Computed values

Crystal; Symmetry; System; Method; Remark; Result
Sr2HfTiO6; Pmm2; -; MACE-MPA-0 (machine-learned potential); -; atomic volume 13.4 Å3/atom
Al4As3Sb; R3m; 2 GPa; r2SCAN; -; harmonic mean of the directional hole effective masses 0.281 m₀
Sr2TiRuO6; I4/m; on the lattice of Sr2HfRuO6; PBEsol; -; theoretical band gap E_g 0.00 eV
Mg2GeO2Se2; Cm; uniaxial ε_[010] = -4.5%, ε_⊥ = 0; vdW-DF-C09; -; theoretical band gap E_g 0.39 eV
Sc2AlN3; I4/mmm; biaxial ε_∥ = -1.2%, (110) plane; PET-OMat-S+D3(BJ) (machine-learned potential); -; atomic volume 10.2 Å3/atom
HfTi3Si2Ge2; Pm; 1.5 GPa; LDA; -; theoretical band gap E_g 0.00 eV
NbNiAl2; I-4m2; -; revPBE; -; atomic volume 15.1 Å3/atom
Ta2NbCN2; Cm; 56% unlike-species pairs, Cm ordering; optB88-vdW; doubtful: it includes the strain energy of another functional's geometry; energy per atom referenced to the Pm atomic arrangement -1.403 meV per atom
h-BN; P6_3/mmc; uniaxially strained by -1.5% along [0001]; rev-vdW-DF2; -; "energy difference ΔE with respect to the unstrained lattice 0.380 meV per atom; tension-positive uniaxial stress -0.593 GPa"
TiTe2; -; free-standing 2D crystal; r2SCAN; -; "average nearest-neighbour interatomic distance 2.775 Å; thickness between the outermost atoms 3.412 Å; lattice parameter along the a axis 3.791 Å; average nearest-neighbor distance at the 3-coordinate Te site 2.775 Å"
HfSi5N8; I-4; -; LDA; doubtful: it includes the strain energy of another functional's geometry; enthalpy of formation -1.52 eV atom⁻¹
Li3NiIrO5; P-1; -; PBE+U; -; magnetic moment 0.00 μB per atom